DFT results

Q: What does HSE06 give for copper beryllium gallium selenide (CuBeGaSe3) [Cm]?
A: The volume per atom is 20.3 Å³/atom.

Task: estimate the PBE result for cesium zirconium telluride (Cs2ZrTe3) [C2/m] (NSP calculation).
Answer: formation energy -1.03 eV atom⁻¹

Q: What does r2SCAN give for zhangpeishanite (barium fluorochloride)?
A: The ρ_calc is 4.53 g/cm3, the formation energy with respect to competing phases is -54 meV atom⁻¹ and the atomisation energy per atom is 5.04 eV atom⁻¹.
When BaClF (P4/nmm) is measured, the density is 4.51 g/cm³ (tetragonal, 291 K).

Q: What does r2SCAN give for γ-lithium aluminate (remark: the crystal is unstable)?
A: The energy required to release solid Li2O is 0.98 eV per formula unit.

Q: What does HSE06 give for LiTa(BO3)2 [R-3]?
A: The calculated bandgap energy is 5.79 eV.

Q: What does PBE give for lanthanum cobalt germanide (La2Co3Ge5) [Ibam]?
A: The ρ_calc is 7.67 g/cm3, the formation energy with respect to competing phases is 12 meV atom⁻¹, the atomisation energy per atom is 4.80 eV atom⁻¹ and the electronic DOS g(EF) is 0.63 per eV per atom.

Task: estimate the r²SCAN+U result for actinium cobalt molybdenum oxide (Ac2CoMoO6) [P-1].
Answer: max. atomic moment 2.61 μ_B, magnetisation μ0M 0.00 T and energy of the lowest non-ferromagnetic order relative to the ferromagnetic state -11 meV per magnetic atom

Q: What does r2SCAN give for ytterbium actinium beryllium silicide (YbAcBe2Si2) [P63/mmc]?
A: The incompressibility is 72 GPa.